First-principles data

- C15H16N2O5 (space group No. 4): r²SCAN+rVV10 formation energy per atom -0.25 eV atom⁻¹
- ClGaHg2 (space group No. 11): r²SCAN+rVV10 formation energy per atom -0.36 eV atom⁻¹